DFT results

According to r²SCAN, W2Ir4CuNi (P4/nmm) (+1.5% biaxial strain in the (001) plane) has a length of lattice vector a of 3.950 Å, a lattice parameter c of 14.45 Å, a density of 18.55 g/cm^3, a mean nearest-neighbour (NN) spacing of 2.674 Å, a d_min(Ni–first shell) of 2.672 Å and a longest Ni bond length in the first coordination shell of 2.793 Å.

At the PBEsol level, LaRuGa3 (I4mm) shows an electronic density of states near the Fermi level (within about 0.2 eV) of 0.608 states/eV per atom.

At the rVV10 level, Kr (krypton) (Fm-3m) (remark: doubtful) shows an orientationally averaged effective hole mass (harmonic average) of 1.599 m_0.

According to HSE06+D3(BJ), Zr2Pt2Se5Te3 (P3m1) (-2.4% biaxial strain in the (0001) plane) has a theoretical bandgap energy of 0.00 eV.

In experiments on LaAs (NaCl structure, Fm-3m), the formation enthalpy is -73 kcal/mol, or -1.58 eV/atom. At the r²SCAN level, CsCl-type lanthanum arsenide shows a ΔHf of -1.45 eV atom⁻¹.

At the MACE-MPA-0 (machine-learned potential) level, rocksalt hafnium nitride (Fm-3m) (+2.4% uniaxial strain along [111]) shows an E(ε) − E(0) of 5.438 meV atom⁻¹ and a uniaxial stress (tension positive) of 6.058 GPa.

At the PBEsol level, CeCoSb2 (P4/nmm) (-1.6% biaxial strain in the (110) plane) shows a mean atomic volume of 21.3 Å³/atom.

At the SCAN level, FeB-type MnB (Pnma) (+1.5% biaxial strain in the (010) plane, other dimensions held) shows an electronic density of states near the Fermi level (within about 0.2 eV) of 0.240 states/eV per atom, an electron spin polarization in an energy window around EF of -29.40 % and a maximum local spin moment of 2.341 Bohr magnetons.